{"compound": "MgCN2", "space_group": "I-42d", "system": "(110) surface, 15.8 Å film", "method": "r²SCAN", "remark": "doubtful: the cells may differ in a second way, such as a distortion that only some of them made, so their differences needn't come from the stated change", "E_surf [J/m2]": 0.35}
{"compound": "baddeleyite-type HfO2", "system": "(100) slab, slab thickness = 15.1 Å", "method": "PET-OMAD-S (machine-learned potential)", "E_surf [J/m2]": 1.78}
{"compound": "PtNi2Cu3", "space_group": "Cm", "system": "(010) slab, slab thickness = 5.2 Å", "method": "r²SCAN", "remark": "doubtful", "E_surf [J/m2]": 1.98}
{"compound": "MoPt3Pd3", "space_group": "P6_3/m", "system": "(0001) slab, slab thickness = 4.5 Å", "method": "vdW-DF3-opt2", "E_surf [J/m2]": 2.06}
{"compound": "Sc2Cu2Sn", "space_group": "P4/mbm", "system": "(100) slab, slab thickness = 7.1 Å", "method": "N12", "E_surf [J/m2]": 1.52}
{"compound": "ScNbP", "space_group": "Pnma", "system": "(010) slab, slab thickness = 7.1 Å", "method": "GGA-PBEsol", "E_surf [J/m2]": 2.26}
{"compound": "chalcopyrite LiAlTe2", "system": "(110) slab, slab thickness = 6.7 Å", "method": "GGA-PBEsol", "E_surf [J/m2]": 0.41}
{"compound": "Pb3SnSe3Te", "space_group": "P4mm", "system": "(110) surface, 9.4 Å film", "method": "PET-OMat-S (machine-learned potential)", "E_surf [J/m2]": 0.18}
{"compound": "monoclinic wolframite ScNbO4", "system": "(110) slab, slab thickness = 7.3 Å", "method": "GAM", "remark": "doubtful: it includes the strain energy of another functional's geometry", "E_surf [J/m2]": 1.17}
{"compound": "Ni4Cu5", "space_group": "I4/mmm", "system": "(100) slab, slab thickness = 11.2 Å", "method": "MEAM (force field)", "E_surf [J/m2]": 1.59}
{"compound": "CaPtGe", "space_group": "P2_1/c", "system": "(001) slab, slab thickness = 7.0 Å", "method": "r²SCAN+SOC", "remark": "doubtful: it includes the strain energy of another functional's geometry", "E_surf [J/m2]": 1.37}
{"compound": "NaO2Br", "space_group": "P2_1/c", "system": "(010) slab, slab thickness = 11.3 Å", "method": "HSE06", "E_surf [J/m2]": 0.13}
{"compound": "YCo2AlC", "space_group": "Cmcm", "system": "(100) slab, slab thickness = 5.7 Å", "method": "GGA-PBEsol", "E_surf [J/m2]": 2.33}
{"compound": "PtBiS", "space_group": "P2_13", "system": "(001) slab, slab thickness = 9.4 Å", "method": "GGA-PBEsol", "E_surf [J/m2]": 0.51}
{"compound": "Si3C2Ge", "space_group": "Pmn2_1", "system": "(100) slab, slab thickness = 6.2 Å", "method": "GGA-PBEsol", "E_surf [J/m2]": 1.78}
{"compound": "Pd8GaGe2", "space_group": "Immm", "system": "(001) surface, 11.6 Å film", "method": "HSE06", "remark": "doubtful: it includes the strain energy of another functional's geometry", "E_surf [J/m2]": 1.36}
{"compound": "Cu2GeSTe2", "space_group": "Imm2", "system": "(100) slab, slab thickness = 8.3 Å", "method": "GGA-PBEsol", "E_surf [J/m2]": 0.39}
{"compound": "MoPd3", "space_group": "I4/mmm", "system": "(100) slab, slab thickness = 5.7 Å", "method": "GGA-PBEsol", "E_surf [J/m2]": 2.44}
{"compound": "Ti4In2C", "space_group": "I4_1/amd", "system": "(001) slab, slab thickness = 12.7 Å", "method": "r²SCAN", "E_surf [J/m2]": 1.17}
{"compound": "Pd8Cu", "space_group": "I4/mmm", "system": "(110) slab, slab thickness = 17.3 Å", "method": "r²SCAN", "E_surf [J/m2]": 1.71}
{"compound": "Zr6N2O", "space_group": "Pnnm", "system": "(001) slab, slab thickness = 9.7 Å", "method": "r²SCAN", "E_surf [J/m2]": 2.25}
{"compound": "Ti3PdNi2", "space_group": "P4/mmm", "system": "(101) slab, slab thickness = 10.8 Å", "method": "r²SCAN+rVV10", "E_surf [J/m2]": 2.36}
{"compound": "TaNb4CN4", "space_group": "I4mm", "system": "(110) slab, slab thickness = 4.4 Å", "method": "SevenNet-l3i5 (machine-learned potential)", "E_surf [J/m2]": 1.14}
{"compound": "Ti3VC2N2", "space_group": "C2/m", "system": "(010) slab, slab thickness = 6.0 Å", "method": "PET-OMat-S (machine-learned potential)", "E_surf [J/m2]": 2.70}